Simulation summary

dissociative electron attachment to gas-phase Si(NH₂)₂ producing Si(NH₂)⁻ and NH₂ was studied in ωB97M-V//ωB97X-D3(BJ) (remark: not checked against measurements; a ground state's spin is unsure), where its thermochemical threshold energy at 0 K equals 4.41 eV.

the gas-phase ion-pair formation e⁻ + W(tBu)F5 → WF5⁻ + tBu⁺ + e⁻ was studied in B2GP-PLYP-D3(BJ)//ωB97X-D3(BJ) (remark: not checked against measurements), where its thermochemical threshold energy at 0 K equals 6.32 eV.

Within CCSD(T)//ωB97X-D3(BJ), dissociative electron attachment to gas-phase RhI(CO)₃ producing RhI(CO)₂⁻ and CO (remark: not checked against measurements) is found to have a thermochemical threshold energy at 0 K of -1.01 eV.

ion-pair production in the gas phase (e + Mo(CO)₃(NH₃) → CO⁺ + Mo(CO)₂(NH₃)⁻ + e) was studied in B2GP-PLYP-D3(BJ)//ωB97X-D3(BJ) (remark: not checked against measurements), where its thermochemical threshold energy at 0 K equals 15.96 eV.

electron-impact cracking of BCl₃(NH₃) gas to BCl₃⁺ + NH₃ + 2e⁻ was studied in r²SCAN-D4//ωB97X-D3(BJ) (remark: not checked against measurements), where its thermochemical threshold energy at 0 K equals 12.09 eV.

Within r²SCAN-D4//ωB97X-D3(BJ), the gas-phase dissociative electron attachment e⁻ + MoCl5(SMe) → MoCl4(SMe)⁻ + Cl (remark: not checked against measurements) is found to have a thermochemical threshold energy at 0 K of -2.24 eV.

Within CCSD(T)//ωB97X-D3(BJ), Al⁻ formation from gaseous Al(OSiH₃) by electron attachment with loss of neutral SiH₃O (remark: not checked against measurements) is found to have a thermochemical threshold energy at 0 K of 5.56 eV.

dissociative electron attachment to gas-phase P(SH)₂ producing P(SH)⁻ and SH was studied in ωB97M-V//ωB97X-D3(BJ) (remark: not checked against measurements), where its thermochemical threshold energy at 0 K equals 1.46 eV.

the reaction XeF₄(g) + e⁻ → XeF₃(g) + F⁻(g) was studied in B2GP-PLYP-D3(BJ)//ωB97X-D3(BJ) (remark: not checked against measurements), where its thermochemical threshold energy at 0 K equals -1.03 eV.

Within PBE0-D3(BJ)//ωB97X-D3(BJ), the gas-phase reaction e + RuBr(CO)₄ → Ru(CO)₄ + Br⁺ + 2e (remark: not checked against measurements) is found to have a thermochemical threshold energy at 0 K of 14.17 eV.

Within ωB97M-V//ωB97X-D3(BJ), the gas-phase dissociative electron attachment e⁻ + Fe(CO)3(CNMe) → Fe(CO)3⁻ + CNMe (CNMe: methyl isocyanide) (remark: not checked against measurements; a ground state's spin is unsure) is found to have a thermochemical threshold energy at 0 K of 0.17 eV.

Within B2GP-PLYP-D3(BJ)//ωB97X-D3(BJ), electron-impact cracking of W(CO)₅(OH₂) gas to W(CO)₄(OH₂)⁺ + CO + 2e⁻ (remark: not checked against measurements) is found to have a thermochemical threshold energy at 0 K of 9.33 eV.

the TeOBr⁺ + O + 2e⁻ channel in electron ionization of gaseous TeO₂Br was studied in PBE0-D3(BJ)//ωB97X-D3(BJ) (remark: not checked against measurements), where its thermochemical threshold energy at 0 K equals 11.44 eV.

the Te(SiH₃)⁺ + H + 2e⁻ channel in electron ionization of gaseous TeH(SiH₃) was studied in r²SCAN-D4//ωB97X-D3(BJ) (remark: not checked against measurements), where its thermochemical threshold energy at 0 K equals 11.20 eV.

Within ωB97M-V//ωB97X-D3(BJ), the SeF₅⁺ + F + 2e⁻ channel in electron ionization of gaseous SeF₆ (remark: not checked against measurements) is found to have a thermochemical threshold energy at 0 K of 14.46 eV.

Within PBE0-D3(BJ)//ωB97X-D3(BJ), ion-pair production in the gas phase (e + AuCl(CO) → CO⁺ + AuCl⁻ + e) (remark: not checked against measurements) is found to have a thermochemical threshold energy at 0 K of 14.32 eV.

the gas-phase dissociative electron attachment e⁻ + Nb(NtBu)H3 → Nb(NtBu)H2 + H⁻ was studied in r²SCAN-D4//ωB97X-D3(BJ) (remark: not checked against measurements), where its thermochemical threshold energy at 0 K equals 2.30 eV.

the polar dissociation of an isolated CHF₂I molecule to CF₂I⁺ and H⁻ by electron impact was studied in PBE0-D3(BJ)//ωB97X-D3(BJ) (remark: not checked against measurements), where its thermochemical threshold energy at 0 K equals 11.56 eV.

Within PBE0-D3(BJ)//ωB97X-D3(BJ), the reaction MoCl₂Br₃(g) + e⁻ → MoCl₂Br₂(g) + Br⁻(g) (remark: not checked against measurements) is found to have a thermochemical threshold energy at 0 K of -2.00 eV.

the gas-phase dissociative electron attachment e⁻ + P2 → P⁻ + P (parent molecule: diphosphorus) was studied in B2GP-PLYP-D3(BJ)//ωB97X-D3(BJ) (remark: not checked against measurements), where its thermochemical threshold energy at 0 K equals 4.21 eV.

the gas-phase dissociative electron attachment e⁻ + SiF(OMe)2 → SiF(OMe)⁻ + OCH3 was studied in B2GP-PLYP-D3(BJ)//ωB97X-D3(BJ) (remark: not checked against measurements), where its thermochemical threshold energy at 0 K equals 2.92 eV.

the gas-phase dissociative electron attachment e⁻ + Ir(C5Me5)(CO)2 → Ir(CO)2 + C5Me5⁻ was studied in ωB97M-V//ωB97X-D3(BJ) (remark: not checked against measurements), where its thermochemical threshold energy at 0 K equals 2.80 eV.

Within r²SCAN-D4//ωB97X-D3(BJ), the gas-phase dissociative electron attachment e⁻ + CH2=NH → CH2⁻ + NH (parent molecule: methanimine) (remark: not checked against measurements) is found to have a thermochemical threshold energy at 0 K of 5.78 eV.

Within B2GP-PLYP-D3(BJ)//ωB97X-D3(BJ), the gas-phase dissociative electron attachment e⁻ + SnMe3(SiH3) → SnMe2(SiH3)⁻ + CH3 (remark: not checked against measurements) is found to have a thermochemical threshold energy at 0 K of 0.96 eV.